[r²SCAN] zinc molybdenum nitride (ZnMoN2) (R3m, rhombohedral): formation energy = -0.43 eV/atom
[r2SCAN+U] lithium molybdenum oxide (LiMoO2) (I41/amd, tetragonal): shear modulus = 91 GPa, Young's modulus = 223 GPa
[r2SCAN+U+rVV10] MnFe3ScIn3O12 (Pmma, orthorhombic): largest atomic moment = 3.85 μB, magnetisation = 0.00 T, lead of parallel spins over the best other order = -190 meV per magnetic atom
[r²SCAN] copper beryllium zinc phosphide (CuBe4Zn3P5) (Imm2, orthorhombic), (010) face: surface energy = 0.70 J/m2
[the RPA on formation and cohesion (on r2SCAN's orbitals)] zincblende AlP (F-43m, cubic): formation energy by the RPA = -0.82 eV per atom, cohesive energy by the RPA = 4.10 eV per atom [expt.: formation enthalpy = -39.8 kcal/mol (298 K), cohesive energy = 4.26 eV per atom]
[r²SCAN] platinum titanium germanide (Pt2TiGe) (Pmm2, orthorhombic): formation energy = -0.77 eV/atom
[r²SCAN] Nb2B3S (P-3m1): density = 5.85 g/cm³, energy above competing phases = 16 meV/atom, cohesive energy = 6.62 eV/atom, states at Fermi level = 0.30 per eV per atom
[r²SCAN] niobium technetium oxide (Nb4Tc2O17) (P321, trigonal): formation energy = -2.32 eV/atom
[r²SCAN] MgPt intermetallic (P213, cubic), (110) face: work function = 3.50 eV
[r2SCAN+rVV10] niobium cobalt arsenide (Nb2Co3As6) (C2/m, monoclinic): largest atomic moment = 1.37 μB, magnetisation = 0.00 T, size of the spin polarisation at Fermi level = 0.00 %, lead of parallel spins over the best other order = -14.9 meV per magnetic atom
[r2SCAN+DMFT at 600 K with a fixed double counting] FeCoAl2 (I4/mmm), double counting: fixed, bands: r2scan, kelvin: 600: magnetic ions' share of the states at the poorer edge of the gap by DMFT, taken as 0 if there is no gap or a wide band sets it = 0.00 %
[r2SCAN+rVV10] thallium indium aluminum selenide (TlIn3Al4Se8) (P-1, triclinic): magnetic moment = 0.00 μB/atom